First-principles data

compound	space group	system	theory	remark	conduction-band effective mass [m0]
CsBe2I5	C2	-	PBEsol	-	0.47
scheelite SrWO4	I41/a	+3% uniaxial strain along [110], other dimensions held	AK13	-	4.16
rhombohedral BiAlO3	R3c	+2% biaxial strain in the (10-10) plane	r2SCAN	-	0.36
Mo3S4Se2	Cm	+3% biaxial strain in the (001) plane, other dimensions held	GFN1-xTB (tight binding)	doubtful: it relaxed to a cell whose proportions differ from the given one's by over 8%	0.84
half-Heusler TiNiGe	F-43m	+1.6% uniaxial strain along [111]	HSEsol	-	0.63
NaZn2AlSe4	P1	-	PBEsol	-	0.14
CO2-III	-	-	HISS	-	0.71
In5AlP6	Pm	-	GLLB-SC	-	0.11
MgAg2SiTe3S	P1	-	TASK	-	0.41
Tl2VSCl5	I4mm	-	r2SCAN	-	1.79
CTe2	P4_2/mnm	-	HSE06+D3	-	0.70
Mg3BN3	P4/mmm	-	r2SCAN	-	0.30